A neutral vacancy on the K sublattice (V(K)) (site 1 of 2) in K₂NaInI₄ in P2/m, monoclinic (simulation box of 32 atoms) was studied in r²SCAN, where its total spin moment m_s of the cell equals 1 Bohr magnetons and its max. atomic spin moment m_s equals 0.352 Bohr magnetons.